First-principles data

Nb3V2Zn (space group Cmmm, #65) by PET-OMAD-S (machine-learned potential) -> polycrystalline shear wave velocity 2.150 km/s, Debye temperature Θ_D from the average sound velocity 290.7 K